Calculated properties

## amorphous In-Ga-Zn oxide (In:Ga:Zn = 1:2:1), Ga atom (bonded to 4 O at 1.80 to 1.85 Å), defect-free, quenched sample 6
LAK on r²SCAN geometries results
remark: such values missed their lab check; a learned potential made the glass
⁷¹Ga quadrupole coupling C_Q (eQV_zz/h): -8.7 MHz

## the aqueous cleavage of the Si-O bond of Si(C(CH3)3)(CH3)2-OSiH3 (a cluster model of a silylated oxide or low-k film) by water (helped by H3PO4), 3 further explicit waters, etchant at 1 mol/L, direct path with no adduct
PBE0-D3(BJ)/SMD//B3LYP-D4 results
remark: this method missed its lab check
Gibbs free energy of activation ΔG‡ at 25 °C for the greatest climb from the reactants or any previously reached minimum: 126.7 kJ/mol
log10(k_Eyring/s⁻¹) per bond at 25 °C with 1 mol/L etchant: -9.4

## gaseous Si(OH)(OMe)3, name: hydroxytrimethoxysilane
binary-encounter-Bethe (BEB) theory on G0W0 levels//ωB97X-D3(BJ) results
remark: this method missed its lab check
maximum total ionisation cross section by electron impact: 18.7 Å²

## low-density amorphous InGaZnO4 (5.24 g/cm³), H atom (of a hydroxyl; nearest O at 0.987 and 1.76 Å; its O has Zn at 2.00 Å (which has 4 O), Zn at 2.06 Å (4 O), Zn at 2.11 Å (4 O)) at interstitial H (charge +1; as a hydroxyl; nearest metals Zn at 2.4 Å, Zn at 2.4 Å, Zn at 2.7 Å, In at 2.8 Å and Ga at 2.9 Å)
LAK on r²SCAN geometries results
remark: such values missed their lab check, which had only other elements; a learned potential made the glass; includes a lasting rearrangement of the glass
²H NMR quadrupolar coupling parameter C_Q: 0.224 MHz
asymmetry ηQ of the quadrupole coupling tensor: 0.09

## an O vacancy with added H near the interface of orthorhombic Hf0.5Zr0.5O2(100) on amorphous SiO2, 1.8 Å into the orthorhombic Hf0.5Zr0.5O2 from interface 2
HISS results
remark: one site in one model; the passivant doesn't stay bonded at the defect; its depth differs with its charge; not checked against measurements
binding energy with respect to atomic H (positive = exothermic binding), q = +2 → +2: 2.46 eV
binding energy (positive if bound) relative to a free H atom (Fermi level at the VBM of orthorhombic Hf0.5Zr0.5O2): 6.65 eV
binding energy (positive if bound) relative to a free H atom (Fermi level at mid-gap of orthorhombic Hf0.5Zr0.5O2): 3.43 eV

## pristine Ta(110), surface Ta atom (bonded to 10 Ta, and to Cl and Hf of the adsorbate; level with the adsorbate-free surface's top heavy atom; one of 2 alike) beside the adsorbed product of the step HfCl4 → HfCl3* + Cl*, at a coverage of 0.81/nm²
r²SCAN ΔSCF on r²SCAN+rVV10 geometries results
remark: its lab check passed, but had no case like this; the product may have lower forms
Ta 4f7/2 binding energy (referenced to the Fermi level, calibrated to one measured line): 21.75 eV
tantalum 4f7/2 core-electron binding energy shift (ΔCEBE) from the same level in the substrate: 0.18 eV
Ta 4f7/2 initial-state shift vs. the substrate line: 0.20 eV
Ta 4f7/2 core-level shift from the substrate line (final-state part only): -0.02 eV

## luzonite Ga0.75Al0.25As, Re_Al defect, chemically ordered alloy, elemental reservoirs (Δμi = 0 for all species)
r²SCAN with HSE06 band edges results
remark: not checked against measurements
defect formation energy E^f for a mid-gap Fermi level: 3.44 eV
favoured charge state with the Fermi energy at the middle of the band gap: 0.00 e

## Si0.5Ge0.5(100)-(2×1), with one Cl on each dimer atom, C atom (in C8H24HfN4; bonded to 3 H and N; C-N 1.48 Å; one of 2 alike) of reacted Hf(NMe2)4 (turned into C8H24ClHfN4 (with Cl from the slab, on Si)), coverage 0.82 per nm²
r²SCAN on r²SCAN+rVV10 geometries results
remark: one random arrangement of the alloy; other products may be lower
ground-state Bader charge of C: 0.24 e
Bader charge on C in the core-hole state, including the charge of the hole: -0.81 e
core-hole-induced increase in the adsorbate's Bader electron count (overestimates CT): 0.17
spread of initial-state C 1s binding-energy shifts over like sites (maximum minus minimum): 0.18 eV